Computed values

crystal	system	theory	result
second intermediate in the aqueous cleavage of the Ge-Si bond of GeH3-SiH3 (a cluster model of SiGe) by F⁻ with NH4⁺	3 further explicit waters, etchant at 1 mol/L, its parts already together, direct path with no adduct; at this point: with the bond broken and a new group on the center	ωB97M-V/SMD//B3LYP-D4	partial charge on the central Ge from IAO population analysis 0.84 e; q_IAO(leaving Si) -0.28 e
second intermediate in the aqueous cleavage of the Ge-Ge bond of Ge(OGeH3)(GeH3)2-GeH3 (a cluster model of germanium under its native oxide) by water	3 further explicit waters, in pure water, associative path; at this point: with the bond broken and a new group on the center	ωB97M-V/SMD//B3LYP-D4	partial charge on the central Ge from IAO population analysis 0.89 e; q_IAO(leaving Ge) -0.33 e